Within r2SCAN+rVV10, a film of antimony (0001) on rock salt-structured lithium chloride (110) (remark: this method failed a lab check: a work of adhesion's change between two substrates) is found to have an interfacial work of separation of 0.230 J/m², a work of adhesion (capped at twice the metal surface energy) of 0.232 J/m² and a contact angle of 103 deg.
Within r2SCAN+rVV10, indium (101) [I4/mmm] on Ti₃O (0001) [P-31c] is found to have an interfacial work of separation of 2.67 J/m², a d_min (film–substrate) of 2.89 angstrom and a contact potential of -0.693 eV.